Simulation summary

Q: What does r2SCAN+SOC give for SrPd2Pt2Ag (Imm2)?
A: The N(E) within ~0.4 eV of EF is 0.566 states/eV per atom and the energy of mixing ΔE_mix (reference states: SrPd4Ag and SrPt4Ag, both in space group F-43m) is -3.359 meV per atom.

Q: What does PBEsol give for TiV3C4 (Pmm2)?
A: The N(E) within ~0.4 eV of EF is 0.615 states/eV per atom, the VRH shear modulus G is 64.71 GPa, the Hill-averaged Young's modulus is 176.0 GPa, the highest Γ-point phonon frequency of the simulation cell is 708.7 1/cm, the Poisson's ratio νH in the Hill approximation is 0.360 and the polycrystalline P-wave velocity is 8.123 km s⁻¹.

Q: What does WC give for Ta4NbW (Amm2)?
A: The N(E) within ~0.4 eV of EF is 1.145 states/eV per atom.

Task: estimate the PBEsol result for HfMoSn2S8 (C2/m) (at 2 GPa).
Answer: N(E) within ~0.4 eV of EF 0.440 states/eV per atom

Q: What does HSE06 give for VSn (Cmmm)?
A: The N(E) within ~0.4 eV of EF is 0.475 states/eV per atom.

Q: What does r2SCAN give for BaGaSi (P4/nmm)?
A: The N(E) within ~0.4 eV of EF is 0.409 states/eV per atom and the highest Γ-point phonon frequency of the simulation cell is 266.7 1/cm.

Task: estimate the OFR2 result for MgLaAgSiGe (C222_1).
Answer: N(E) within ~0.4 eV of EF 0.412 states/eV per atom and energy of mixing ΔE_mix (reference states: MgLaAgSi2 and MgLaAgGe2, both in space group I-4m2) 1.345 meV per atom

Task: estimate the r2SCAN+SOC result for Ba2CaSr3F6 (C2/m).
Answer: N(E) within ~0.4 eV of EF 0.377 states/eV per atom and energy of mixing ΔE_mix (reference states: BaSrF2 and CaSrF2, both in space group R-3m) 3.725 meV per atom

Task: estimate the HSE06 result for AlIn3 (P6_3/mmc).
Answer: N(E) within ~0.4 eV of EF 0.398 states/eV per atom and highest Γ-point phonon frequency of the simulation cell 136.3 1/cm

Task: estimate the r2SCAN result for Mg2PdAuAl (C2/c).
Answer: N(E) within ~0.4 eV of EF 0.331 states/eV per atom and highest Γ-point phonon frequency of the simulation cell 378.8 1/cm

Task: estimate the HSE06 result for NbWO4 (P-42_1m).
Answer: N(E) within ~0.4 eV of EF 0.285 states/eV per atom

Task: estimate the PBEsol result for Zr4Ti3VAs4 (C2/m).
Answer: N(E) within ~0.4 eV of EF 0.568 states/eV per atom, VRH shear modulus G 80.40 GPa, Hill-averaged Young's modulus 205.4 GPa, highest Γ-point phonon frequency of the simulation cell 354.3 1/cm, energy of mixing ΔE_mix (reference states: ZrTiAs and ZrVAs, both in space group I4/mmm) -2.249 meV per atom and Poisson's ratio νH in the Hill approximation 0.278

Task: estimate the vdW-DF3-opt1 result for La2YFe3Si6 (C2/m) (+3.38% shear strain between [100] and [010]).
Answer: N(E) within ~0.4 eV of EF 0.743 states/eV per atom, elastic strain energy 4.249 meV per atom and τ 2.246 GPa

Q: What does rVV10 give for ZrSn3Te5Se3 (P1)?
A: The N(E) within ~0.4 eV of EF is 0.535 states/eV per atom, the VRH shear modulus G is 10.07 GPa, the Hill-averaged Young's modulus is 27.28 GPa, the highest Γ-point phonon frequency of the simulation cell is 207.5 1/cm, the energy of mixing ΔE_mix (reference states: ZrSn3Se8 and ZrSn3Te8, both in space group P2/m) is -13.76 meV per atom and the Poisson's ratio νH in the Hill approximation is 0.355.

Q: What does r2SCAN give for NaAg3Li2Sb2 (P3m1)?
A: The N(E) within ~0.4 eV of EF is 0.056 states/eV per atom and the highest Γ-point phonon frequency of the simulation cell is 345.4 1/cm.

Task: estimate the rMS-RPBEl result for RbFeO3 (R-3m).
Answer: N(E) within ~0.4 eV of EF 0.359 states/eV per atom